First-principles data

Q: What does r²SCAN give for KInH4 (Pnma)?
A: The formation energy is -0.12 eV/atom.

Q: What does r2SCAN+U give for YFe2O5 (P-1)?
A: The formation energy is -2.22 eV/atom.

Task: estimate the r²SCAN result for CaYAlHfO6 (P-1).
Answer: formation energy -3.60 eV/atom

Task: estimate the r²SCAN result for CaIrIn2 (Pnma).
Answer: formation energy -0.56 eV/atom

Task: estimate the r2SCAN+U result for Co15Cr(TeO3)8F16 (P1).
Answer: formation energy -1.70 eV/atom

Task: estimate the r2SCAN+rVV10 result for HfTe4 (P4/nbm).
Answer: formation energy -0.53 eV/atom

Q: What does r²SCAN give for Y5SiSe4 (Immm)?
A: The formation energy is -1.85 eV/atom.

Q: What does r²SCAN give for Mg30Zn8ZrO40 (P3)?
A: The formation energy is -2.64 eV/atom.

Q: What does GGA-PBEsol give for Zr2Ni3Ga (P63/mmc)?
A: The formation energy is -0.55 eV/atom.

Q: What does r²SCAN give for Li23Nb8O32 (Cm)?
A: The formation energy is -2.58 eV/atom.

Task: estimate the r²SCAN result for Li2Ti4N5 (P-3m1).
Answer: formation energy -1.62 eV/atom

Task: estimate the r2SCAN+rVV10 result for SrCaNCl (R3m).
Answer: formation energy -1.81 eV/atom

Task: estimate the r2SCAN+U result for Ca8Ni15AlO24(O2)8 (Pm).
Answer: formation energy -1.44 eV/atom

Q: What does GGA-PBEsol give for β-InGaO3?
A: The formation energy is -1.78 eV/atom.

Q: What does r2SCAN+rVV10 give for Mg34SiTe36 (P-4m2)?
A: The formation energy is -0.96 eV/atom.

Q: What does HSEsol give for LiNi2Sb (Fm-3m)?
A: The formation energy is -0.41 eV/atom.

Task: estimate the r²SCAN result for Ba4Sr5Mn8GeO27 (R-3m).
Answer: formation energy -2.56 eV/atom

Q: What does r²SCAN give for GeAs2O7 (P-1)?
A: The formation energy is -1.39 eV/atom.

Q: What does r²SCAN give for Fe3Ga2Te2 (R-3m) (no spin)?
A: The formation energy is 0.26 eV/atom.

Task: estimate the r²SCAN result for HfMnHg (P4/nmm).
Answer: formation energy -0.07 eV/atom

Task: estimate the r²SCAN result for K2ZnCoO4 (Pc).
Answer: formation energy -1.48 eV/atom

Task: estimate the r²SCAN result for MgZnSi2N4 (Pc).
Answer: formation energy -1.17 eV/atom

Q: What does r²SCAN give for Pm31MgN31S (I4mm)?
A: The formation energy is -1.67 eV/atom.

Task: estimate the HSEsol result for Mg20BeSe20S (P1).
Answer: formation energy -1.38 eV/atom

Q: What does r2SCAN+rVV10 give for NaLiGa2Te4 (I-4)?
A: The formation energy is -0.68 eV/atom.

Task: estimate the r²SCAN result for LiMnPd14S16 (Cm).
Answer: formation energy -0.52 eV/atom

Task: estimate the r²SCAN result for Ba2ScIrO3 (Cmcm).
Answer: formation energy -2.56 eV/atom

Task: estimate the r²SCAN result for Ba3Mo2O9 (R-3c).
Answer: formation energy -2.79 eV/atom

Q: What does r²SCAN give for BaCo2Al9 (P6/mmm)?
A: The formation energy is -0.42 eV/atom.

Task: estimate the r2SCAN+rVV10 result for B1 CaTe.
Answer: formation energy -1.93 eV/atom
In experiments on CaTe (Fm-3m), the formation enthalpy is -65 kcal/mol (NaCl type, 298 K).

Task: estimate the r²SCAN result for Bi7SbO12 (P1).
Answer: formation energy -1.29 eV/atom

Task: estimate the r2SCAN+rVV10 result for Cd2Al6Te11 (P21).
Answer: formation energy -0.52 eV/atom